DFT results

At the r2SCAN molecular dynamics level, a recoiling Si atom in Si (Fd-3m) (bonded to 4 Si, 144-atom cell at 0 K, kicked along [-1 0.19 0], 47° from pointing at a bonded neighbour, on a line that passes 1.5 Å from the Si atom 4.3 Å ahead, one trajectory after a recoil of 22.6 eV) (remark: from the last frame, without relaxing) shows a residual Si vacancy count of 1, a residual misplaced atom count (interstitial, shifted or anti-site) of 2, a number of replacement atoms (excluding antisites) of 2 and a final PKA displacement of 5.2 Å.